Computed values

Compound & Space group & System & Theory & Combined contribution of all gallium atoms to the net spin magnetisation [electrons] & Combined contribution of all oxygen atoms to the net spin magnetisation [electrons] & Combined contribution of all technetium atoms to the net spin magnetisation [electrons] \\
\hline
β-Ga2O3 & C2/m & Tc on Ga's site, charge +1, spin 3/2, on the Ga site with 6 O at a mean 2.00 Å, about Cs symmetry & PBEsol on HSE06 geometries & 0.09 & 0.66 & 2.25 \\